Simulation summary

We ran r2SCAN on hexagonal CaSrNI (space group P6_3mc, no. 186) and found that its ΔEf is -1.41 eV/atom.
When tetragonal ordered Sc0.5Al0.5N (space group I4_1/amd, no. 141) ((001) plane strained biaxially by +1.5%) is calculated with GLLB-SC, the computed band gap Eg is 2.64 eV.
When hexagonal SnTe (space group P6_3mc, no. 186) is calculated with r²SCAN+rVV10, the density of states N(E) averaged over approximately EF ± 0.2 eV is 0.059 states/eV per atom.
When tetragonal Sn4SSe2Te (space group P4/mmm, no. 123) is calculated with BEEF-vdW, the ΔEf is -0.39 eV/atom.